We ran PBEsol on the band of the antisymmetric deformation of CH3 bonded to Al (8 modes per cell) at the reacting site after the step O-SiMe3* + Al2Me6 → O-Al2Me5* + SiMe4 (earlier: SiMe3(NMe2) binds at O-H and loses NMe2 as HNMe2) on α-cristobalite SiO2(101) with 4.9 single silanols per nm² (1.6 nm² cell) (remark: not checked against measurements; the product may have lower forms) and found that its infrared intensity (per cell, field normal to the surface) is 7.8 km/mol.